DFT results

transition-state theory on r²SCAN+rVV10 (no better than guessing on published processes) run on clean (111) surface of copper in comparison with amorphous SiO₂ bearing 4.1 OH per square nanometer, initial uptake of bis(cyclopentadienyl)dimethylhafnium after the inhibitor bis(dimethylamino)dimethylsilane (100 Pa; a full layer wherever it stays), at 10 Pa precursor (remark: this method missed its lab check on sticking probabilities; first steps on ideal surfaces, not a film's selectivity; one patch of a glass that a learned potential made; the limits are for a further step that takes 1 s or no time; the slab has a lower form; this approach missed its lab check on selectivity; uptake on Cu(111) may be too high; uptake on SiO2 is rough) finished: lower estimate of log10 of the relative uptake rate, Cu(111) vs. SiO₂, at T = 150 °C = 7.6, lower estimate of log10 of the relative uptake rate, Cu(111) vs. SiO₂, at T = 250 °C = 5.0, lower estimate of log10 of the relative uptake rate, Cu(111) vs. SiO₂, at T = 350 °C = 4.3, maximum log10 ratio of uptake rates, Cu(111) over SiO₂, at 150 °C (upper bound) = 12.3, maximum log10 ratio of uptake rates, Cu(111) over SiO₂, at 250 °C (upper bound) = 10.1, maximum log10 ratio of uptake rates, Cu(111) over SiO₂, at 350 °C (upper bound) = 8.6